First-principles data

| formula | space group | theory | result |
|---|---|---|---|
| FeMoF6 | P-3m1, no. 164 | r2SCAN+U | ΔHf -2.69 eV atom⁻¹ |
| Ho2(SO4)3 | Pbcn, no. 60 | DFT (r2SCAN) | V/N 16.1 Å³/atom |
| YCoC2 | Amm2 | DFT (r2SCAN) | shear modulus μ 103 GPa; modulus of elasticity in tension 258 GPa |
| MoMn | Fd-3m | DFT (r2SCAN) | net magnetic moment μ 0.00 μ_B/atom |